CSi7 [R3] / DFT-LDA / calculated band gap: 0.00 eV